DFT results

At the DD-PBE0 level, hydrogen interstitial (H_i) in amorphous Ga-Zn oxide with Ga:Zn = 1:1 (average over sites) (remark: a learned potential made the glass; not checked against measurements) shows a position of the (+1/-1) defect level below the bottom of the conduction band (hydride centres only in the -1 state) of 0.17 eV. At the DFT-HSE06 level, C_O in wurtzite beryllium oxide [P63mc] (remark: an unsure finite-size correction; the carriers may be the host's own; a charge may not be stable; the host's gap may be too narrow) shows a (6+/4+) level relative to the valence band maximum of 0.77 eV and a (6+/4+) level's depth below the conduction band minimum of 8.79 eV. According to ωB97M-V//ωB97X-D3(BJ), the gas-phase electron-impact dissociative ionization e + SiFCl2I → SiFCl2⁺ + I + 2e (remark: not checked against measurements) has a thermochemical threshold at 0 K of 11.23 eV. According to ωB97X-D3(BJ), gaseous FeI(CO)2⁺ (quintet, cation of: dicarbonyliodoiron) has a Hirshfeld charge of the iron atom of 0.45 e, a Hirshfeld charge of the iodine atom of 0.02 e, a q_Hirshfeld per CO ligand of 0.26 e, a Fe Hirshfeld spin population of 3.51, an I Hirshfeld spin population of 0.37 and a Hirshfeld spin population ρs of each carbonyl of 0.06. At the r2SCAN-D4//ωB97X-D3(BJ) level, the gas-phase dissociative electron attachment e⁻ + Rh(PMe3) → Rh⁻ + PMe3 (remark: not checked against measurements; an atom's spin-orbit lowering may be too small) shows a thermochemical threshold at 0 K of 1.27 eV. At the transition-state theory on r2SCAN+rVV10 level, MoO2Br2 adsorbed on β-Si3N4(0001) with surface group densities of 6.0 nm⁻² (OH) and 6.0 nm⁻² (NH) (lateral cell area: 1.50 nm²) (remark: not checked against measurements; the slab has a lower form) shows an Arrhenius desorption activation energy of the intact molecule at 250 °C of 0.75 eV, a log10 of the desorption prefactor of the molecularly adsorbed species in s⁻¹ at 250 °C of 18.0, a log10 of the first-order rate constant for molecular desorption in s⁻¹ at 150 °C of 9.1, a log10 of the first-order rate constant for molecular desorption in s⁻¹ at 250 °C of 10.8, a log10 of the first-order rate constant for molecular desorption in s⁻¹ at 350 °C of 11.9 and a log10 of the first-order rate constant for molecular desorption in s⁻¹ at 450 °C of 12.8. At the RPBE level, the symmetrical tilt grain boundary (22-45)[1-100] in hcp hafnium (remark: the same calculation in r2SCAN missed its lab check; may depend on the cell's size; the boundary is a wide layer) shows a grain boundary energy per unit area of 0.860 J m-2. At the r2SCAN-D4//ωB97X-D3(BJ) level, the gas-phase electron-impact dissociative ionization AsH2I + e⁻ → H⁺ + AsHI + 2e⁻ (remark: not checked against measurements) shows a thermochemical threshold at 0 K of 16.44 eV.